transition-state theory on ωB97M-V//PBE0-D3(BJ) run on gas-phase reaction Te(OiPr)2 + H2O → Te(OH)(OiPr) + iPrOH (remark: not checked against measurements; the barrier from the reactants' complex may be much higher) finished: log10(k′/s⁻¹), with k′ the pseudo-first-order rate constant at 100 Pa co-reactant and 200 °C = -4.8, log10(k′/s⁻¹), with k′ the pseudo-first-order rate constant at 100 Pa co-reactant and 300 °C = -3.6, log10(k′/s⁻¹), with k′ the pseudo-first-order rate constant at 100 Pa co-reactant and 400 °C = -2.7
transition-state theory on RPBE run on single Cu adatom on the Co(0001) surface whose outermost layer is one-quarter Ru (remark: not checked against measurements; the added element's arrangement is assumed; only a scale, as the barrier is under 3 kT) finished: k_hop per path along the easiest direction (T = 250 °C) = 8.6e+10 s⁻¹, k_hop per path along the easiest direction (T = 400 °C) = 1.6e+11 s⁻¹
rev-vdW-DF2//r²SCAN+rVV10 run on NO adsorbed on bare monoclinic HfO2(-111), coverage 0.76 per nm², intact (remark: not checked against measurements) finished: energy of adsorption, negative when adsorption is favorable = -0.51 eV
harmonic transition-state theory on r²SCAN+rVV10//rev-vdW-DF2 run on adsorbed-state conversion of Ti(NH)Cl₄ into Ti(HCl)NCl₃ on (100)-oriented TiN with nitrogen/titanium surface termination (remark: the same calculation in rev-vdW-DF2 missed its lab check on barriers; no saddle was found on the path) finished: log10 k_fwd (s⁻¹) at 200 °C = -1.3, log10 k_fwd (s⁻¹) at 300 °C = 1.5, log10 k_fwd (s⁻¹) at 400 °C = 3.4
ωB97M-V//ωB97X-D3(BJ) run on gas-phase dissociation WCl5(SMe2)⁺ → WCl5⁺ + Me2S (remark: not checked against measurements; far from the other functionals) finished: ΔE of dissociation at 0 K = 1.59 eV
collision theory for hard spheres 5 Å across run on gas-phase reaction between NbF₅ and SiCl₂ yielding the insertion product Nb(SiCl₂F)F₄ (remark: not checked against measurements; no saddle was found, and the real rate may be far lower; may be far slower at low pressure) finished: log10 of an upper bound on the high-pressure-limit rate coefficient in cm³ molecule⁻¹ s⁻¹ at 100 °C = -9.6, log10 of an upper bound on the high-pressure-limit rate coefficient in cm³ molecule⁻¹ s⁻¹ at 200 °C = -9.5, log10 of an upper bound on the high-pressure-limit rate coefficient in cm³ molecule⁻¹ s⁻¹ at 300 °C = -9.5, log10 of an upper bound on the high-pressure-limit rate coefficient in cm³ molecule⁻¹ s⁻¹ at 400 °C = -9.4
HSE06-D3(BJ)//r²SCAN+rVV10 run on native copper oxide modeled as Cu₂O(100) with 5.6 bridging OH nm⁻², reaction MoO2Br2 → MoO2Br* + Br* (with one of the surface's OH pulled off it and onto the Mo), 1.43 nm² surface unit cell (remark: r2SCAN+rVV10 missed its lab check on barriers) finished: TS energy relative to separated reactants = -0.91 eV
RPBE//rev-vdW-DF2 run on reaction NH₃* + F* → NH₂* + HF* on the Ir(111) surface (remark: not checked against measurements) finished: reaction energy for separately adsorbed reactants and products = 0.29 eV
scalar-relativistic Hartree-Fock run on an isolated pair of neutral Kr and Lu atoms, lowest electronic state found, head-on collision, by centre-of-mass energy (remark: not checked against measurements) finished: distance of closest approach r_0 at E = 1000 eV = 0.679 Å, distance of closest approach r_0 at E = 3000 eV = 0.501 Å
ωB97M-V//ωB97X-D3(BJ) run on the gas-phase dissociation Bi(vinyl)3 → Bi(vinyl)2 + C2H3 (remark: not checked against measurements) finished: ΔE_diss(0 K) = 2.40 eV
r²SCAN+rVV10 run on clean SrO-terminated (001) surface of tetragonal SrTiO₃, etch step *Sr + *OH + HF(g) → *Sr-F + H2O(g) (HF turning OH into H2O, with its F going to Sr; once the site has reacted with 1 HF), surface unit cell of 1.21 nm² (remark: the saddle covers only a later part of the step) finished: ν_imag of the transition state (lower bound) = 65 cm^-1
RPBE//rev-vdW-DF2 run on HCHO(ads) → CH₂(ads) + O(ads) on the Mo(321) surface finished: barrier height from the adsorbed reactant to the transition state = 0.44 eV, saddle-point energy with respect to the gaseous reactant = -1.32 eV